First-principles data

1. Pt (platinum) [Fm-3m, #225]: PW91 DOS within ~0.2 eV of E_F 1.810 states/eV per atom, average band velocity magnitude at E_F 4.264 10⁵ m/s, Drude plasma energy ħω_p averaged over directions 8.809 eV, ρ × λ (directional average) 3.510 10⁻¹⁶ Ω m²; vs measured: plasma energy 6.6 eV (300 K, infrared Drude fit)
2. Nb2ZrHfN4 [I-4m2, #119]: PET-MAD-S 1.6 (machine-learned potential) lowest q = 0 optical phonon frequency ν_opt (minus sign if imaginary) -152.5 cm-1